Calculated properties

Within MACE-MPA-0 (machine-learned potential), MnRh6Al5 (Cmmm, No. 65) is found to have a G_VRH of 102.0 GPa, a modulus of elasticity (Hill average) of 261.6 GPa, a ν_VRH of 0.283, a polycrystalline longitudinal elastic wave velocity vl of 6.420 km s⁻¹, a transverse acoustic velocity vT in polycrystalline form of 3.531 km s⁻¹ and an elastic-constant Debye temperature TD of 490.1 K.
Within SevenNet-0 (machine-learned potential), Ge3Se2O4 (P1, No. 1) is found to have a mean atomic volume of 19.4 Å3/atom.
A neutral Rh vacancy in CdRhF6 (R-3) (32-atom cell) was studied in DFT (LDA), where its net spin magnetisation per cell equals 7 μB and its largest local magnetic moment (spin contribution) equals 0.922 μB.
Within DFT-PBEsol, CoOs3Ga (Cm) is found to have a ρ of 17.55 g/cc, a mean distance to the closest neighbouring atom of 2.565 Å, an a-axis length of 8.357 Å, a length of lattice vector b of 3.734 Å, a c-axis length of 5.839 Å and a β (conventional cell) of 133.4 deg.
The (110) surface of HfZr3VN5 (I4mm) (9.0 Å film) was studied in DFT-PBEsol (remark: not the ground state), where its average DOS within approximately ±0.2 eV of the Fermi level equals 0.458 states/eV per atom, its spin polarization near EF equals 2.53 % and its largest local magnetic moment (spin contribution) equals 0.518 μB.
Within BEEF-vdW, the CaNiGa4 (001) surface (Pmma, No. 51) (slab thickness = 6.8 Å) (remark: doubtful) is found to have an average DOS within approximately ±0.2 eV of the Fermi level of 0.641 states/eV per atom.
Within DFT-HSE06, the LaRhP (110) surface (I41md, No. 109) (slab thickness = 4.3 Å) is found to have an average DOS within approximately ±0.2 eV of the Fermi level of 0.529 states/eV per atom.
Within SCAN0, a neutral bromine antisite on the sulfur site in Cs2NbSBr5 (I4mm, No. 107) (periodic cell with 36 atoms) (remark: doubtful) is found to have a calculated largest eigenvalue gap in the neighborhood of the Fermi level of 2.537 eV.
Y2MnS4 (Fd-3m) was studied in DFT-PBEsol, where its mean atomic volume equals 23.3 Å3/atom.
Y2ScZn (P4mm, No. 99) was studied in DFT-r2SCAN, where its a-axis length equals 3.469 Å and its c-axis length equals 8.641 Å.
The (111) surface of Cr2Pt6B (Fm-3m) (13.8 Å film) was studied in DFT-r2SCAN, where its γ_surf equals 1.75 J/m².
The neutral molybdenum vacancy in NbW4Mo (P3m1, No. 156) (periodic cell with 36 atoms) was studied in DFT-r2SCAN, where its average DOS within approximately ±0.4 eV of the Fermi level equals 0.487 states/eV per atom.
A neutral zinc antisite on the silver site (site 3 of 5) in Ag12Zn3Ga (P4/mmm, No. 123) (periodic cell with 32 atoms) was studied in r²SCAN+SOC, where its average DOS within approximately ±0.4 eV of the Fermi level equals 0.286 states/eV per atom.
Within DFT-PBEsol, SnGe4Se2Te3 (R3m, No. 160) is found to have a mean atomic volume of 25.3 Å3/atom.
Within BEEF-vdW, C substituting for N (site 1 of 2) in YHf2N3 (C2/m) (1 in 15) (remark: doubtful: it includes the strain energy of another functional's geometry) is found to have a substitution energy of 1.36 eV.
Within DFT-HSE06, SrCuMnTe3 (P21/m, No. 11) is found to have an average DOS within approximately ±0.4 eV of the Fermi level of 0.402 states/eV per atom, a spin polarization near EF of 70.95 % and a largest local magnetic moment (spin contribution) of 4.494 μB.
Within MACE-MPA-0+D3(BJ) (machine-learned potential), the neutral indium vacancy in MgInBi (F-43m, No. 216) (pure-element reservoirs, 24-atom supercell) is found to have a formation energy E_f of -0.16 eV.
Within DFT-HSE06, BaNiZnAs2 (I-4m2, No. 119) is found to have an average DOS within approximately ±0.2 eV of the Fermi level of 0.452 states/eV per atom.
Within r²SCAN+rVV10, Ni2ZrGe2 (P4/nmm, No. 129) is found to have an average DOS within approximately ±0.2 eV of the Fermi level of 0.454 states/eV per atom.
La6Pt4NiAuIn6 (P-62m, No. 189) was studied in WC, where its average DOS within approximately ±0.4 eV of the Fermi level equals 0.658 states/eV per atom.
Within DFT-HSE06, the (110) surface of HfIrSn (F-43m) (4.5 Å film) is found to have a work function of 4.30 eV.
Pt substituting for Ir (next to 12 Ir) in RuIr3 (P-6m2) (1 in 27) was studied in TASK, where its average DOS within approximately ±0.4 eV of the Fermi level equals 0.973 states/eV per atom.
Within PET-OMat-S (machine-learned potential), a selenium substitutional on antimony in In4GaP3Sb2 (F222, No. 22) (substituted fraction x = 1/6) is found to have a substitution energy of -0.93 eV.
the La2SbO2 (101) surface (I4/mmm, No. 139) (slab thickness = 3.8 Å) was studied in DFT-r2SCAN, where its mean distance to the closest neighbouring atom equals 2.475 Å, its film thickness t from the outermost nuclear positions equals 2.021 Å and its separation of the closest pair of atoms equals 2.262 Å.
Within DFT-HSE06, the (110) surface of Zr3CAs (Cmcm) (13.3 Å film) is found to have an average DOS within approximately ±0.2 eV of the Fermi level of 0.452 states/eV per atom.
Within r²SCAN+SOC, the RbLi2BiCl6 (11-20) surface (R-3, No. 148) (slab thickness = 9.9 Å) is found to have a CBM depth below vacuum of 4.06 eV.
RhCo3Ni2 (P3m1, No. 156) was studied in SevenNet-l3i5 (machine-learned potential), where its mean atomic volume equals 11.6 Å3/atom.
Within DFT (LDA), the CaPdGe (010) surface (P21/c, No. 14) (slab thickness = 11.4 Å) (remark: doubtful: it includes the strain energy of another functional's geometry) is found to have a γ_surf of 1.31 J/m².
Within DFT-r2SCAN, the (010) surface of TaVWSi6 (Fmm2) (4.0 Å film) is found to have an average DOS within approximately ±0.2 eV of the Fermi level of 0.942 states/eV per atom.
Within DFT-PBEsol, the MnFe3Co (100) surface (Imm2, No. 44) (slab thickness = 4.8 Å) (remark: doubtful: the cells may differ in a second way, such as a distortion that only some of them made, so their differences needn't come from the stated change) is found to have a magnetic moment of 1.73 μB per atom.
Within MACE-MPA-0+D3(BJ) (machine-learned potential), a two-dimensional structure of InGa5Te4S2 (Cm, No. 8) (1-layer) is found to have a cleavage energy Ecl of 0.26 J/m².
Within TASK, a germanium substitutional on silicon in Bi2Si2O7 (C2/m, No. 12) (substituted fraction x = 1/6) is found to have a calculated largest eigenvalue gap in the neighborhood of the Fermi level of 3.721 eV and a calculated gap between the highest occupied and lowest unoccupied levels of 3.721 eV.